First-principles data

## ZrPdAl5 (space group P4/mmm), Zn substituting for Al (11-fold site), 1 in 20
vdW-DF-cx results
remark: doubtful: it includes the strain energy of another functional's geometry
substitution energy: 0.0 eV

## Y3ScRh4Te4 (space group #215)
hybrid DFT (HSE06) results
formation energy: -1.4 eV per atom

## CoRu3Ni3 (space group #44)
hybrid DFT (HSE06) results
remark: doubtful: the cell isn't fully relaxed
formation energy: 0.1 eV per atom

## AgAl6 (space group #166), neutral missing Al atom (VAl) (site 3 of 3), 28 atoms per supercell
r2SCAN+D3(BJ) results
density of states within about 0.4 eV of the Fermi level: 0.335 states/eV per atom